First-principles data

A neutral O interstitial in FeBiO4 (Cmmm) (24-atom cell) was studied in DFT-HSE06, where its density of states within about 0.4 eV of the Fermi level equals 0.070 states/eV per atom, its spin polarisation near the Fermi level equals -0.15 % and its largest spin moment on one atom equals 4.154 μB.

tetragonal SrMgPt₂Zn (I4̄m2, #119) was studied in r2SCAN+SOC, where its density of states within about 0.4 eV of the Fermi level equals 0.340 states/eV per atom.

Neutral In on the Mg site (InMg) (site 1 of 4) in tetragonal Sr₂Mg₅In₃ (P4̄m2, #115) (30-atom supercell) was studied in DFT-HSE06, where its density of states within about 0.4 eV of the Fermi level equals 0.409 states/eV per atom.

A neutral Rh vacancy (site 1 of 3) in Ir2Rh3 (P-1) (30-atom cell) was studied in BEEF-vdW, where its density of states within about 0.4 eV of the Fermi level equals 1.212 states/eV per atom.

Within optB88-vdW, a neutral Ru vacancy (VRu) (next to 8 Si) in tetragonal Ru₈GeSi₇ (P4/mmm, #123) (32-atom supercell) is found to have a density of states within about 0.4 eV of the Fermi level of 0.263 states/eV per atom.

Within DFT-PBEsol, substitutional Sn on the In site (SnIn) in tetragonal HfIn₂ (P4/mmm, #123) (on 1 of 16 sublattice sites) is found to have a density of states within about 0.4 eV of the Fermi level of 0.668 states/eV per atom.

A neutral Sn-on-Te antisite (next to 2 Hg, 1 Pb and 3 Sn) in Pb2Sn3HgTe6 (P-1) (36-atom cell) was studied in DFT-PBEsol, where its density of states within about 0.4 eV of the Fermi level equals 0.309 states/eV per atom.

A neutral vanadium vacancy (Vac(V)) (site 1 of 2) in monoclinic Ta₂WV₃C₆ (C2/m, #12) (24-atom supercell) was studied in rev-vdW-DF2, where its density of states within about 0.4 eV of the Fermi level equals 0.449 states/eV per atom.

Within DFT-PBEsol, Ta substituting for Sc (site 3 of 3) in YSc3Cu4 (P4/mmm) (1 in 12) (remark: doubtful: the average over energy may be far from the value at the Fermi level itself, and can even change the other way) is found to have a density of states within about 0.4 eV of the Fermi level of 0.850 states/eV per atom.

A neutral Sn vacancy (VSn) (site 1 of 3) in tetragonal La₂AgAu₃Sn₄ (P4̄m2, #115) (30-atom supercell) was studied in N12, where its density of states within about 0.4 eV of the Fermi level equals 0.492 states/eV per atom.

Cd substituting for Zn in Sc4AgZn (P4/mmm) (1 in 4) was studied in DFT-r2SCAN, where its density of states within about 0.4 eV of the Fermi level equals 1.292 states/eV per atom.

Substitutional As on the Si site (As(Si)) (next to 4 Si, 7 Ti and 1 V) in orthorhombic Ti₇VSi₈ (Pmmm, #47) (on 1 of 16 sublattice sites) was studied in DFT-r2SCAN, where its density of states within about 0.4 eV of the Fermi level equals 0.597 states/eV per atom.

A neutral Ag vacancy (12-fold site) in Ca6Ag16N (Im-3m) (46-atom cell) was studied in DFT-r2SCAN, where its density of states within about 0.4 eV of the Fermi level equals 0.361 states/eV per atom.

Substitutional In on the Sc site (InSc) in tetragonal ScZrS (P4/nmm, #129) (on 1 of 8 sublattice sites) was studied in r2SCAN+SOC, where its density of states within about 0.4 eV of the Fermi level equals 0.706 states/eV per atom.

Within HISS, HfTa4VC4 (P2/m) is found to have a density of states within about 0.4 eV of the Fermi level of 0.250 states/eV per atom.

Within DFT-r2SCAN, Y2PTe (R3m) is found to have a density of states within about 0.4 eV of the Fermi level of 0.419 states/eV per atom.